Simulation summary

With DFT (r2SCAN), we obtain for the Mössbauer signal from 197Au nuclei in trigonal SrCaAu2Al2 (No. 164) a quadrupole splitting (Au) of 3.13 mm/s, a field gradient Vzz (Au) of 29.5 ×10²¹ V/m² and a field gradient's asymmetry (Au) of 0.00.
With DFT (r2SCAN), we obtain for the 193Ir Mössbauer spectrum of La4Ir2Ag5 (P2/m) a quadrupole splitting (Ir) of 4.88 mm/s, a field gradient Vzz (Ir) of 30.4 ×10²¹ V/m² and a field gradient's asymmetry (Ir) of 0.50.
With DFT (r2SCAN), we obtain for the Mössbauer signal from 197Au nuclei in tetragonal Mg3RhAu2 (No. 123) a quadrupole splitting (Au) of -0.69 mm/s, a field gradient Vzz (Au) of -6.50 ×10²¹ V/m² and a field gradient's asymmetry (Au) of 0.00.
Calculations on the Mössbauer signal from 193Ir nuclei in hexagonal Ca3IrGa3Ge2 (No. 189) with DFT (r2SCAN) yield a quadrupole splitting (Ir) of -1.75 mm/s, a field gradient Vzz (Ir) of -11.4 ×10²¹ V/m² and a field gradient's asymmetry (Ir) of 0.00.
With DFT (r2SCAN), we obtain for the Mössbauer signal from 197Au nuclei in monoclinic Ac3AuO6 (No. 10) a quadrupole splitting (Au) of 1.89 mm/s, a field gradient Vzz (Au) of 17.8 ×10²¹ V/m² and a field gradient's asymmetry (Au) of 0.15.
Calculations on the 197Au Mössbauer spectrum of CaAu4As (F-43m) with DFT (r2SCAN) yield a quadrupole splitting (Au) of -3.03 mm/s, a field gradient Vzz (Au) of -28.6 ×10²¹ V/m² and a field gradient's asymmetry (Au) of 0.00.
Calculations on the Mössbauer signal from 197Au nuclei in rhombohedral BaAu6Si (No. 166) with DFT (r2SCAN) yield a quadrupole splitting (Au) of -1.74 mm/s, a field gradient Vzz (Au) of -15.7 ×10²¹ V/m² and a field gradient's asymmetry (Au) of 0.54.
Calculations on the Mössbauer signal from 197Au nuclei in rhombohedral Rb12Au6O (No. 148) with DFT (r2SCAN) yield a quadrupole splitting (Au) of -0.50 mm/s, a field gradient Vzz (Au) of -4.65 ×10²¹ V/m² and a field gradient's asymmetry (Au) of 0.30.
With DFT (r2SCAN), we obtain for the Mössbauer signal from 197Au nuclei in orthorhombic Pd8Au2Se (No. 44) a quadrupole splitting (Au) of 0.08 mm/s, a field gradient Vzz (Au) of 0.78 ×10²¹ V/m² and a field gradient's asymmetry (Au) of 0.33.
With DFT (r2SCAN), we obtain for the 193Ir Mössbauer spectrum of Y2IrAl7Ge4 (P-421m) a quadrupole splitting (Ir) of 2.33 mm/s, a field gradient Vzz (Ir) of 15.1 ×10²¹ V/m² and a field gradient's asymmetry (Ir) of 0.00.
With DFT (r2SCAN), we obtain for the Mössbauer signal from 193Ir nuclei in monoclinic Fe2Co3Ir2 (No. 12) a quadrupole splitting (Ir) of 0.68 mm/s, a field gradient Vzz (Ir) of 4.01 ×10²¹ V/m² and a field gradient's asymmetry (Ir) of 0.81.
Calculations on the Mössbauer signal from 193Ir nuclei in monoclinic La4IrSn (No. 15) with DFT (r2SCAN) yield a quadrupole splitting (Ir) of 4.53 mm/s, a field gradient Vzz (Ir) of 27.3 ×10²¹ V/m² and a field gradient's asymmetry (Ir) of 0.69.